Compound  Space group  Method  Shear modulus μ [GPa]  Young's modulus (Y) [GPa]  Poisson's ratio σ  Calculated density [g/cc]  Bulk modulus (K) [GPa]  A^U
Rh7Y4As6  Im-3m, #229  r²SCAN  64.0  168  0.31  8.67  148  0.23
Cu2Sb2Se5  C2/m, #12  r2SCAN+rVV10  11.4  30.8  0.35  5.75  27.7  2.7
InZnCaSr  F-43m, #216  r²SCAN  19.2  48.2  0.26  4.39  33.4  1.7
C2H4K2N8O2  P21/c, #14  r2SCAN+rVV10  11.2  29.7  0.33  2.03  26.7  2.1